{"formula": "Fe5Pt2Ni3", "sg": "P2/m", "case": "at 4 GPa", "xc": "PBEsol", "atomic volume [Å³/atom]": 12}
{"formula": "InGa6Sb7", "sg": "R3m", "case": "+2% uniaxial strain along [11-20]", "xc": "PBE", "atomic volume [Å³/atom]": 31}
{"formula": "Ca2FeO3F", "sg": "P4/nmm", "xc": "PBE+U", "atomic volume [Å³/atom]": 13}
{"formula": "Zn4SnSiO8", "sg": "I-4", "xc": "MACE-MPA-0 (machine-learned potential)", "atomic volume [Å³/atom]": 13}